DFT results

Crystal & Space group & System & Theory & Remark & Result \\
\hline
Au1 Ga1 Zr1 & #62 & - & DFT (r2SCAN) & - & cell length a 6.767 Å; length of lattice vector b 4.048 Å; lattice constant c 7.896 Å \\
Ba1 S2 & #15 & (010) face, 7.0 Å slab & PET-OMAD-S (machine-learned potential) & - & surface energy γ 0.65 J/m² \\
Ir5 Pt1 Sc6 & #65 & neutral Sc antisite on the Ir site (Sc_Ir) (site 1 of 3), 36-atom cell, μi = μi(pure element) & DFT (PBEsol) & - & ΔEf 2.54 eV \\
Ag1 Cu3 Ni1 & #160 & - & EAM (force field) & - & wavenumber of the lowest-lying optical phonon at the Brillouin zone centre (negative if imaginary) 45.60 cm-1 \\
As3 Ba2 Ni2 P1 V2 & #5 & - & SOGGA & doubtful: it includes the strain energy of another functional's geometry & E_f -0.77 eV/atom \\
Ni2 S3 Ta1 & #11 & two-dimensional structure, 1-layer & rev-vdW-DF2 & - & E_f -0.68 eV/atom \\
UNi4Zn & F-43m & Al substituting for Ni, 1 in 16 & optPBE-vdW & - & substitutional energy -0.01 eV \\
Cl6 Cu2 Mo1 & #146 & two-dimensional structure, number of layers: 2 & rVV10 & - & vacuum work function 5.88 eV \\
Ba1 Bi3 Ti1 & #194 & - & BLYP & - & density of states within about 0.4 eV of the Fermi energy 0.644 states/eV per atom \\
Al1 Cu2 & - & thin (10-10)-oriented layer, parent-cubic {211} orientation, with a thickness of about 11 Å & DFT (PBEsol) & - & cell length a 4.108 Å; length of lattice vector b 5.033 Å; average distance from each atom to its closest neighbor 2.459 Å; geometric thickness (center to center of the outermost atoms) 9.283 Å \\
In2 Ir1 O6 & #58 & - & HISS+SOC & - & density of states within about 0.4 eV of the Fermi energy 0.207 states/eV per atom \\
Ge2Si5C & Cm & B substituting for Si (site 4 of 5), 1 in 30 & hybrid DFT (HSE06) & - & substitutional energy 1.97 eV \\
Al1 In4 P1 Sb4 & #44 & - & DFT (PBEsol) & - & K0 48 GPa \\
F6 Hg2 O1 Zn2 & #227 & neutral interstitial O (O_i), 44-atom simulation cell & DFT (r2SCAN) & - & maximum change in position of a host atom 0.695 Å \\
IrPd3Al4 & R3 & - & optB88-vdW & - & density of states within about 0.4 eV of the Fermi energy 0.382 states/eV per atom \\
C2 O1 Zr3 & #12 & (010) face, 14.7 Å slab & SevenNet-0 (machine-learned potential) & - & surface energy γ 1.79 J/m² \\